First-principles data

Formula & Symmetry & System & Functional & Result \\
\hline
CoNiSi$_4$ & No. 123 & +0.75% [100] uniaxial strain & GFN1-xTB (tight binding) & energy relative to the unstrained cell 0.258 meV/atom; uniaxial stress, positive in tension 0.871 GPa \\
ordered In$_{0.75}$Al$_{0.25}$N & No. 160 & ε$_{biax}$ = -0.8% in the (0001) plane & GFN1-xTB (tight binding) & energy relative to the unstrained cell 0.906 meV/atom; mean in-plane stress, positive in tension -1.157 GPa \\